H abstraction from CH3CH2OH* by Me-amd* yielding CH3CH2O* and HMe-amd* on the (111) surface of nickel, HMe-amd: N,N'-dimethylacetamidine, Me-amd: N,N'-dimethylacetamidinate / optB88-vdW//rev-vdW-DF2 (remark: the same calculation in rev-vdW-DF2 missed its lab check) / activation barrier from the separately adsorbed reactants 0.20 eV
the reaction CCHCH2CCCH2CHC* + O* → CCHCH2CCCHCHC* + OH* on Ir(211) / optB88-vdW//rev-vdW-DF2 (remark: the same calculation in rev-vdW-DF2 missed its lab check) / activation barrier from the separately adsorbed reactants 1.13 eV
reaction Cu(P(CH3)3)(Cp)* + H* → Cu(P(CH3)3)* + CpH* on Al-terminated θ-CuAl2(001) / r2SCAN+rVV10//rev-vdW-DF2 (remark: the same calculation in rev-vdW-DF2 missed its lab check; only an estimate, as no saddle converged) / activation barrier from the separately adsorbed reactants 0.09 eV
the reaction cyclo[C(CH(CH3)2)CHCC(CH3)(O)CHCH]* + O* → cyclo[C(CH(CH2)(CH3))CHCC(CH3)(O)CHCH]* + OH* on Ru(10-15) / r2SCAN+rVV10//rev-vdW-DF2 (remark: the same calculation in rev-vdW-DF2 missed its lab check) / activation barrier from the separately adsorbed reactants 1.41 eV